Relaxed structures from a DFT study of Re on Mg's site in MgZn3Se4 (P-43m)

They can include metastable forms and reference structures, such as a clean host or a free molecule. Learned potentials proposed many of the starting structures, and made any amorphous part.

A periodic cell (Mg5ReSe24Zn18, charge +1), relaxed in DD-RSH-CAM with forces of up to 0.11 eV/Å left:
48
Lattice="-5.7376 -5.7376 5.7376 -5.7376 5.7376 5.7376 -5.7376 0 -11.4751" pbc="T T T"
Zn -8.611 0.055 -8.597
Se -7.21 1.482 -7.177
Zn -8.591 -2.857 -5.782
Mg -5.747 0.006 -5.712
Zn -8.605 2.875 -5.691
Se -10.074 -4.335 -4.346
Se -7.217 -1.48 -4.284
Se -12.947 -1.45 -4.262
Se -10.016 1.448 -4.282
Zn -11.506 -2.862 -2.859
Zn -8.6 -0.007 -2.865
Zn -2.881 -0.043 -2.879
Zn -11.423 2.879 -2.872
Zn -5.732 2.854 -2.858
Se -7.21 -4.286 -1.487
Se -10.008 -1.489 -1.478
Se -4.303 -1.452 -1.459
Se -12.916 1.484 -1.486
Se -7.198 1.453 -1.457
Se -15.811 -1.381 -1.399
Se -10.022 4.295 -1.446
Zn -8.605 -2.892 -0.005
Mg -11.457 0.001 -0.028
Mg -5.754 0 0.022
Zn -8.605 2.862 -0.004
Se -1.401 -1.387 1.396
Se -7.188 4.295 1.44
Se -9.999 -4.286 1.481
Se -12.907 -1.454 1.452
Se -7.202 -1.49 1.471
Se -10.01 1.453 1.45
Se -4.295 1.484 1.48
Zn -5.701 -2.858 2.85
Zn -14.326 -0.044 2.872
Zn -8.61 -0.008 2.858
Zn -11.477 2.854 2.851
Zn -5.785 2.88 2.868
Se -7.134 -4.333 4.337
Se -9.993 -1.48 4.278
Se -4.263 -1.447 4.258
Se -7.194 1.448 4.275
Re -5.74 -5.726 5.737
Mg -11.462 0.006 5.708
Mg -5.738 -0.006 5.736
Zn -8.606 2.875 5.681
Zn -8.617 -2.86 5.773
Se -9.999 1.483 7.171
Zn -8.598 0.056 8.589

A periodic cell (Mg5ReSe24Zn18, charge -1, net moment 4 μB), relaxed in DD-RSH-CAM with forces of up to 0.11 eV/Å left:
48
Lattice="-5.7376 -5.7376 5.7376 -5.7376 5.7376 5.7376 -5.7376 0 -11.4751" pbc="T T T"
Se -7.296 -1.557 -9.698
Zn -8.663 0.021 -8.475
Se -7.222 1.492 -7.131
Zn -8.714 -2.947 -5.704
Mg -5.782 -0.025 -5.722
Zn -8.647 2.904 -5.699
Se -10.16 -4.414 -4.345
Se -7.258 -1.502 -4.297
Se -10.045 1.47 -4.241
Zn -11.499 -2.936 -2.911
Zn -8.624 -0.017 -2.872
Zn -2.895 0.036 -2.916
Zn -5.749 2.855 -2.844
Zn -11.459 2.819 -2.725
Se -4.348 -1.445 -1.572
Se -7.209 -4.318 -1.465
Se -10.046 -1.49 -1.49
Se -12.981 1.401 -1.39
Se -7.199 1.423 -1.448
Se -9.993 4.27 -1.385
Zn -8.603 -2.869 -0.04
Mg -11.501 -0.064 0.009
Mg -5.719 -0.046 0.004
Zn -8.567 2.856 0.033
Se -10.051 -4.249 1.415
Se -7.196 -1.498 1.445
Se -10.021 1.419 1.433
Se -4.226 1.415 1.419
Se -12.965 -1.465 1.514
Se -7.165 4.274 1.466
Zn -5.645 -2.941 2.799
Zn -8.623 -0.05 2.846
Zn -11.513 2.814 2.826
Zn -5.672 2.82 2.832
Zn -14.421 0.019 2.861
Se -7.197 -4.256 4.219
Se -7.166 1.397 4.194
Se -10.042 -1.462 4.295
Se -4.359 -1.473 4.35
Se -4.286 4.277 4.266
Zn -7.883 3.595 5.037
Zn -8.574 -2.869 5.715
Re -6.122 5.405 5.683
Mg -5.802 0.01 5.794
Mg -11.422 0.058 5.806
Se -9.906 1.558 7.086
Se -7.24 -1.467 7.238
Zn -8.707 0.072 8.564

A periodic cell (Mg5ReSe24Zn18, charge -3, net moment 2 μB), relaxed in DD-RSH-CAM:
48
Lattice="-5.7376 -5.7376 5.7376 -5.7376 5.7376 5.7376 -5.7376 0 -11.4751" pbc="T T T"
Se -7.239 -1.503 -9.726
Zn -8.607 -0.024 -8.49
Se -7.23 1.512 -7.112
Zn -8.784 -2.996 -5.679
Mg -5.795 -0.026 -5.741
Zn -8.696 2.944 -5.724
Se -10.239 -4.483 -4.374
Se -7.289 -1.501 -4.317
Se -10.072 1.485 -4.228
Zn -11.504 -2.968 -2.94
Zn -8.644 -0.001 -2.888
Zn -2.834 0.03 -2.859
Zn -5.745 2.853 -2.849
Zn -11.529 2.867 -2.719
Se -4.358 -1.475 -1.588
Se -7.219 -4.318 -1.47
Se -10.055 -1.487 -1.492
Se -13.005 1.388 -1.366
Se -7.197 1.411 -1.446
Se -9.981 4.261 -1.363
Zn -8.62 -2.876 -0.037
Mg -11.523 -0.07 0.014
Mg -5.683 -0.069 -0.014
Zn -8.558 2.852 0.047
Se -10.053 -4.274 1.421
Se -7.196 -1.507 1.416
Se -10.033 1.408 1.435
Se -4.212 1.394 1.409
Se -12.975 -1.466 1.53
Se -7.147 4.263 1.451
Zn -8.597 -0.062 2.849
Zn -14.465 0.04 2.843
Zn -11.531 2.843 2.819
Zn -5.685 -2.979 2.855
Zn -5.626 2.815 2.857
Se -7.184 1.389 4.185
Se -7.172 -4.294 4.263
Se -10.054 -1.456 4.293
Se -4.337 4.293 4.299
Se -4.363 -1.475 4.362
Zn -7.665 3.795 4.921
Zn -8.535 -2.899 5.688
Re -6.011 5.493 5.684
Mg -5.817 0.019 5.778
Mg -11.416 0.072 5.819
Se -9.913 1.554 7.123
Se -7.24 -1.463 7.236
Zn -8.751 0.016 8.607

A periodic cell (Mg5ReSe24Zn18, charge -1, net moment 2 μB), relaxed in DD-RSH-CAM:
48
Lattice="-5.7376 -5.7376 5.7376 -5.7376 5.7376 5.7376 -5.7376 0 -11.4751" pbc="T T T"
Se -7.361 -1.499 -9.679
Zn -8.701 0.078 -8.417
Se -7.244 1.55 -7.108
Zn -8.728 -2.957 -5.691
Mg -5.801 -0.005 -5.725
Zn -8.692 2.962 -5.696
Se -10.188 -4.439 -4.356
Se -7.264 -1.498 -4.3
Se -10.07 1.497 -4.245
Zn -11.486 -2.933 -2.919
Zn -8.631 -0.001 -2.883
Zn -2.891 0.043 -2.925
Zn -5.753 2.85 -2.847
Zn -11.473 2.87 -2.73
Se -4.329 -1.448 -1.575
Se -10.037 -1.486 -1.495
Se -12.98 1.425 -1.405
Se -7.195 1.411 -1.444
Se -9.996 4.295 -1.383
Zn -8.592 -2.876 -0.047
Mg -11.508 -0.058 -0.006
Mg -5.715 -0.076 0.012
Zn -8.578 2.848 0.021
Se -10.048 -4.246 1.411
Se -10.022 1.409 1.428
Se -4.241 1.42 1.423
Se -7.176 4.281 1.437
Se -7.182 -1.542 1.467
Se -12.97 -1.448 1.517
Zn -5.641 -2.993 2.84
Zn -8.618 -0.069 2.834
Zn -11.499 2.826 2.82
Zn -5.698 2.832 2.814
Zn -14.42 0.048 2.861
Se -7.174 1.389 4.174
Se -7.111 -4.411 4.285
Se -10.001 -1.512 4.295
Se -12.923 1.42 4.269
Se -4.371 -1.477 4.368
Zn -7.833 3.615 5.023
Zn -8.523 -2.938 5.707
Re -6.071 5.305 5.742
Mg -11.391 0.039 5.788
Mg -5.82 0.019 5.791
Se -9.901 1.575 7.064
Se -7.244 -1.478 7.232
Zn -8.692 0.098 8.538
Se -10.075 -1.389 9.969

A periodic cell (Mg5ReSe24Zn18, charge -1, net moment 4 μB), relaxed in DD-RSH-CAM with forces of up to 0.14 eV/Å left:
48
Lattice="-5.7376 -5.7376 5.7376 -5.7376 5.7376 5.7376 -5.7376 0 -11.4751" pbc="T T T"
Se -7.326 -1.539 -9.668
Zn -8.687 0.051 -8.451
Se -7.226 1.505 -7.118
Zn -8.714 -2.945 -5.699
Mg -5.787 -0.023 -5.724
Zn -8.659 2.921 -5.695
Se -10.159 -4.407 -4.334
Se -7.258 -1.498 -4.295
Se -10.06 1.485 -4.241
Zn -11.5 -2.928 -2.905
Zn -8.632 -0.008 -2.879
Zn -2.892 0.048 -2.925
Zn -5.749 2.853 -2.846
Zn -11.472 2.837 -2.72
Se -4.329 -1.439 -1.577
Se -10.043 -1.487 -1.489
Se -7.201 1.422 -1.452
Se -12.983 1.401 -1.388
Se -9.994 4.275 -1.386
Zn -8.596 -2.871 -0.043
Mg -11.504 -0.066 0.009
Mg -5.717 -0.055 -0.003
Zn -8.571 2.853 0.026
Se -10.054 -4.248 1.407
Se -7.187 -1.506 1.442
Se -10.022 1.418 1.431
Se -4.237 1.419 1.415
Se -12.968 -1.463 1.518
Se -7.172 4.282 1.454
Zn -5.65 -2.954 2.81
Zn -8.622 -0.062 2.837
Zn -11.502 2.824 2.826
Zn -5.689 2.829 2.818
Zn -14.417 0.027 2.867
Se -7.18 -4.285 4.233
Se -7.168 1.393 4.181
Se -10.032 -1.474 4.293
Se -12.937 1.424 4.269
Se -4.364 -1.478 4.355
Zn -7.883 3.577 5.066
Zn -8.561 -2.892 5.706
Re -6.082 5.338 5.717
Mg -11.414 0.048 5.794
Mg -5.806 0.015 5.789
Se -9.912 1.558 7.082
Se -7.239 -1.47 7.228
Zn -8.691 0.083 8.547
Se -10.011 -1.461 9.973

A periodic cell (Mg5ReSe24Zn18, charge -2, net moment 1 μB), relaxed in DD-RSH-CAM:
48
Lattice="-5.7376 -5.7376 5.7376 -5.7376 5.7376 5.7376 -5.7376 0 -11.4751" pbc="T T T"
Se -7.353 -1.518 -9.686
Zn -8.664 0.034 -8.431
Se -7.244 1.543 -7.102
Zn -8.756 -2.983 -5.698
Mg -5.806 -0.014 -5.731
Zn -8.712 2.98 -5.727
Se -10.204 -4.46 -4.344
Se -7.284 -1.504 -4.311
Se -10.073 1.503 -4.239
Zn -11.501 -2.943 -2.924
Zn -8.64 0.007 -2.893
Zn -2.87 0.046 -2.91
Zn -5.747 2.854 -2.847
Zn -11.506 2.888 -2.732
Se -4.331 -1.459 -1.588
Se -10.045 -1.481 -1.496
Se -12.99 1.405 -1.398
Se -7.191 1.408 -1.445
Se -9.99 4.28 -1.368
Zn -8.602 -2.871 -0.047
Mg -11.518 -0.061 0.001
Mg -5.691 -0.081 0
Zn -8.568 2.843 0.033
Se -10.053 -4.253 1.408
Se -7.183 -1.533 1.445
Se -10.027 1.404 1.431
Se -4.221 1.403 1.415
Se -7.165 4.272 1.441
Se -12.973 -1.458 1.522
Zn -8.598 -0.064 2.84
Zn -11.507 2.842 2.817
Zn -5.646 2.835 2.823
Zn -5.671 -3.014 2.851
Zn -14.427 0.039 2.866
Se -7.17 1.397 4.167
Se -7.121 -4.402 4.285
Se -10.009 -1.496 4.292
Se -12.929 1.423 4.269
Se -4.385 -1.482 4.371
Zn -7.714 3.734 4.946
Zn -8.51 -2.948 5.684
Mg -11.395 0.043 5.798
Mg -5.827 0.027 5.787
Re -6.04 5.404 5.785
Se -9.908 1.556 7.087
Se -7.248 -1.476 7.229
Zn -8.734 0.046 8.569
Se -10.108 -1.393 10.01

A periodic cell (Mg5ReSe24Zn18, charge -2, net moment 3 μB), relaxed in DD-RSH-CAM with forces of up to 0.12 eV/Å left:
48
Lattice="-5.7376 -5.7376 5.7376 -5.7376 5.7376 5.7376 -5.7376 0 -11.4751" pbc="T T T"
Se -7.296 -1.52 -9.677
Zn -8.653 0.025 -8.461
Se -7.234 1.52 -7.107
Zn -8.751 -2.972 -5.698
Mg -5.799 -0.026 -5.733
Zn -8.694 2.942 -5.705
Se -10.193 -4.441 -4.346
Se -7.279 -1.505 -4.307
Se -10.069 1.485 -4.232
Zn -11.505 -2.943 -2.926
Zn -8.64 -0.005 -2.886
Zn -2.871 0.048 -2.898
Zn -5.744 2.852 -2.85
Zn -11.496 2.861 -2.722
Se -4.336 -1.459 -1.59
Se -10.05 -1.489 -1.492
Se -7.198 1.417 -1.453
Se -12.988 1.397 -1.378
Se -9.985 4.27 -1.372
Zn -8.604 -2.873 -0.045
Mg -11.515 -0.071 0.011
Mg -5.694 -0.066 -0.017
Zn -8.565 2.849 0.037
Se -10.057 -4.261 1.404
Se -7.186 -1.507 1.422
Se -10.028 1.41 1.431
Se -4.231 1.407 1.413
Se -12.975 -1.469 1.523
Se -7.161 4.274 1.452
Zn -5.67 -2.965 2.834
Zn -8.605 -0.066 2.837
Zn -11.512 2.835 2.822
Zn -5.656 2.826 2.841
Zn -14.435 0.034 2.856
Se -7.168 -4.296 4.241
Se -7.181 1.39 4.174
Se -10.032 -1.474 4.292
Se -12.939 1.42 4.268
Se -4.368 -1.472 4.363
Zn -7.752 3.701 4.993
Zn -8.544 -2.915 5.696
Re -6.062 5.398 5.742
Mg -5.819 0.025 5.78
Mg -11.408 0.054 5.805
Se -9.914 1.55 7.111
Se -7.243 -1.47 7.221
Zn -8.715 0.046 8.579
Se -10.041 -1.443 10.001

A periodic cell (Mg5ReSe24Zn18, net moment 1 μB), relaxed in DD-RSH-CAM with forces of up to 0.15 eV/Å left:
48
Lattice="-5.7376 -5.7376 5.7376 -5.7376 5.7376 5.7376 -5.7376 0 -11.4751" pbc="T T T"
Zn -8.668 0.045 -8.542
Se -7.203 1.475 -7.175
Zn -8.645 -2.914 -5.746
Mg -5.752 -0.002 -5.718
Zn -8.597 2.904 -5.732
Se -10.108 -4.381 -4.365
Se -7.234 -1.481 -4.291
Se -10.024 1.498 -4.282
Zn -11.478 -2.912 -2.9
Zn -8.619 0.008 -2.881
Zn -11.482 2.921 -2.876
Zn -5.727 2.865 -2.856
Zn -2.855 -0.001 -2.849
Se -7.214 -4.284 -1.48
Se -10.018 -1.485 -1.488
Se -4.305 -1.451 -1.469
Se -15.685 -1.394 -1.522
Se -12.918 1.482 -1.477
Se -7.199 1.45 -1.459
Se -10.016 4.294 -1.446
Zn -8.608 -2.873 -0.002
Mg -11.466 -0.004 -0.028
Mg -5.751 -0.008 0.024
Zn -8.606 2.865 -0.003
Se -7.2 4.298 1.443
Se -10.004 -4.284 1.475
Se -7.199 -1.488 1.488
Se -12.911 -1.448 1.466
Se -1.508 -1.36 1.495
Se -10.015 1.451 1.454
Se -4.3 1.474 1.471
Zn -14.364 -0.002 2.845
Zn -5.742 -2.916 2.903
Zn -8.598 0.008 2.878
Zn -11.488 2.864 2.852
Zn -5.742 2.907 2.862
Se -9.985 -1.476 4.288
Se -4.307 -1.471 4.3
Se -7.196 1.498 4.283
Se -7.119 -4.381 4.372
Zn -8.578 -2.91 5.745
Mg -11.464 0.004 5.716
Mg -5.738 0.028 5.735
Zn -8.611 2.917 5.736
Re -5.721 5.589 5.718
Se -7.169 -1.471 7.17
Se -10.011 1.481 7.175
Zn -8.541 0.05 8.532

A periodic cell (Mg5ReSe24Zn18, net moment 5 μB), relaxed in DD-RSH-CAM:
48
Lattice="-5.7376 -5.7376 5.7376 -5.7376 5.7376 5.7376 -5.7376 0 -11.4751" pbc="T T T"
Se -7.192 1.455 -7.202
Zn -8.61 -2.868 -5.744
Mg -5.738 -0.001 -5.736
Zn -8.587 2.863 -5.728
Se -10.007 -4.268 -4.269
Se -7.203 -1.457 -4.278
Se -10.02 1.466 -4.285
Zn -11.478 -2.867 -2.871
Zn -5.742 -2.868 -2.875
Zn -8.611 0.006 -2.875
Zn -2.874 -0.002 -2.875
Zn -11.466 2.865 -2.857
Se -7.199 -4.271 -1.46
Se -10.013 -1.454 -1.465
Se -4.288 -1.453 -1.465
Se -12.935 1.457 -1.454
Se -7.198 1.46 -1.463
Se -10.015 4.282 -1.455
Zn -8.609 -2.863 -0.002
Mg -11.471 0 0.001
Mg -5.747 -0.002 -0.004
Zn -8.608 2.864 -0.003
Se -4.281 1.455 1.448
Se -10.017 -4.271 1.457
Se -12.928 -1.454 1.461
Se -7.205 -1.455 1.462
Se -1.496 -1.489 1.492
Se -10.018 1.46 1.459
Se -7.201 4.281 1.451
Zn -5.749 2.862 2.85
Zn -11.473 -2.867 2.871
Zn -5.738 -2.866 2.867
Zn -14.341 -0.002 2.871
Zn -8.606 0.006 2.872
Zn -2.887 0.012 2.879
Se -7.209 -4.268 4.265
Se -10.014 -1.457 4.276
Se -4.286 -1.46 4.282
Se -7.196 1.466 4.28
Zn -8.606 -2.868 5.74
Mg -11.478 0.001 5.734
Mg -5.738 0.007 5.735
Zn -8.626 2.866 5.724
Re -5.734 5.684 5.731
Se -7.19 -1.46 7.187
Se -10.021 1.457 7.199
Zn -8.588 0.012 8.588
Se -9.977 -1.493 9.975

A periodic cell (Mg5ReSe24Zn18, net moment 3 μB), relaxed in DD-RSH-CAM with forces of up to 0.17 eV/Å left:
48
Lattice="-5.7376 -5.7376 5.7376 -5.7376 5.7376 5.7376 -5.7376 0 -11.4751" pbc="T T T"
Se -7.24 1.483 -7.179
Zn -8.618 -2.943 -5.733
Mg -5.783 -0.001 -5.745
Zn -8.62 2.943 -5.738
Se -7.231 -1.481 -4.29
Se -10.031 1.504 -4.297
Se -9.972 -4.4 -4.233
Zn -14.251 0.025 -2.953
Zn -11.46 -2.938 -2.879
Zn -2.946 -0.051 -2.948
Zn -8.625 0.013 -2.896
Zn -11.478 2.941 -2.891
Zn -5.727 2.863 -2.86
Se -10.015 -1.474 -1.491
Se -4.32 -1.45 -1.467
Se -7.202 1.447 -1.47
Se -12.899 1.477 -1.493
Se -7.17 -4.27 -1.429
Se -10.017 4.282 -1.428
Zn -8.608 -2.857 -0.002
Mg -11.456 0.003 -0.025
Mg -5.762 0.001 0.023
Zn -8.607 2.846 -0.003
Se -10.046 -4.271 1.425
Se -7.198 4.282 1.424
Se -7.201 -1.476 1.489
Se -12.897 -1.45 1.463
Se -1.505 -1.332 1.499
Se -10.012 1.448 1.466
Se -4.317 1.476 1.486
Zn -5.754 -2.939 2.875
Zn -14.27 -0.05 2.943
Zn -8.591 0.013 2.892
Zn -2.963 0.027 2.948
Zn -11.488 2.863 2.854
Zn -5.738 2.938 2.884
Se -7.245 -4.401 4.231
Se -9.987 -1.479 4.287
Se -4.316 -1.518 4.311
Se -7.186 1.503 4.294
Re -5.737 -5.735 5.733
Zn -8.598 -2.942 5.727
Mg -11.433 0.001 5.742
Mg -5.739 0.01 5.735
Zn -8.593 2.946 5.734
Se -7.161 -1.517 7.159
Se -9.973 1.484 7.175
Se -9.97 -1.339 9.968

A periodic cell (Mg5ReSe24Zn18, net moment 5 μB), relaxed in DD-RSH-CAM:
48
Lattice="-5.7376 -5.7376 5.7376 -5.7376 5.7376 5.7376 -5.7376 0 -11.4751" pbc="T T T"
Se -7.202 1.455 -7.201
Zn -8.605 -2.882 -5.748
Mg -5.752 -0.005 -5.749
Zn -8.597 2.879 -5.734
Se -7.201 -1.463 -4.29
Se -10.017 1.475 -4.285
Se -9.979 -4.262 -4.24
Zn -11.478 -2.876 -2.865
Zn -5.746 -2.868 -2.873
Zn -14.31 0.006 -2.895
Zn -8.616 0 -2.887
Zn -2.897 -0.012 -2.903
Zn -11.473 2.873 -2.867
Se -10.019 -1.454 -1.463
Se -4.284 -1.455 -1.467
Se -12.923 1.45 -1.454
Se -7.206 1.462 -1.475
Se -10.017 4.274 -1.459
Se -7.184 -4.272 -1.442
Zn -8.608 -2.858 -0.003
Mg -11.463 -0.001 0.008
Mg -5.754 -0.002 -0.011
Zn -8.607 2.859 -0.003
Se -10.032 -4.272 1.438
Se -4.293 1.449 1.449
Se -12.932 -1.456 1.464
Se -7.198 -1.455 1.459
Se -1.496 -1.477 1.491
Se -10.009 1.462 1.471
Se -7.199 4.273 1.456
Zn -11.469 -2.868 2.868
Zn -5.737 -2.875 2.86
Zn -14.319 -0.012 2.899
Zn -8.6 0 2.882
Zn -2.904 0.005 2.889
Zn -5.742 2.872 2.862
Se -7.235 -4.262 4.235
Se -10.015 -1.462 4.286
Se -4.294 -1.472 4.288
Se -7.198 1.475 4.28
Re -5.738 -5.733 5.734
Zn -8.61 -2.882 5.742
Mg -11.465 -0.004 5.746
Mg -5.739 0.01 5.736
Zn -8.617 2.879 5.728
Se -7.184 -1.472 7.182
Se -10.012 1.456 7.197
Se -9.98 -1.476 9.978

A periodic cell (Mg5ReSe24Zn18, charge +2, net moment 3 μB), relaxed in DD-RSH-CAM with forces of up to 0.11 eV/Å left:
48
Lattice="-5.7376 -5.7376 5.7376 -5.7376 5.7376 5.7376 -5.7376 0 -11.4751" pbc="T T T"
Se -7.203 1.472 -7.174
Zn -8.548 -2.859 -5.825
Mg -5.743 0.005 -5.696
Zn -8.542 2.869 -5.666
Se -10.087 -4.398 -4.409
Se -12.9 -1.479 -4.308
Se -7.228 -1.491 -4.294
Se -10.012 1.48 -4.304
Zn -14.217 0.103 -2.99
Zn -11.516 -2.879 -2.858
Zn -2.925 -0.089 -2.913
Zn -8.603 -0.001 -2.882
Zn -11.388 2.905 -2.877
Zn -5.723 2.846 -2.848
Se -7.211 -4.28 -1.505
Se -9.996 -1.513 -1.511
Se -4.335 -1.443 -1.46
Se -15.678 -1.325 -1.491
Se -7.205 1.45 -1.468
Se -12.871 1.494 -1.515
Se -10.015 4.31 -1.442
Mg -11.412 0 -0.051
Zn -8.601 -2.896 -0.01
Mg -5.789 -0.004 0.03
Zn -8.6 2.855 -0.01
Se -12.864 -1.444 1.44
Se -9.994 1.45 1.449
Se -7.185 4.312 1.424
Se -9.991 -4.28 1.485
Se -7.204 -1.515 1.492
Se -1.509 -1.305 1.46
Se -4.329 1.488 1.489
Zn -5.682 -2.878 2.838
Zn -11.476 2.847 2.829
Zn -5.81 2.897 2.846
Zn -14.274 -0.094 2.894
Zn -8.597 -0.003 2.862
Zn -2.975 0.105 2.964
Se -9.977 -1.486 4.276
Se -4.293 -1.479 4.283
Se -7.185 1.479 4.28
Se -7.123 -4.393 4.397
Zn -8.649 2.876 5.642
Mg -11.458 0.01 5.681
Mg -5.729 0.015 5.725
Re -5.724 5.623 5.717
Zn -8.655 -2.854 5.806
Se -9.989 1.48 7.155
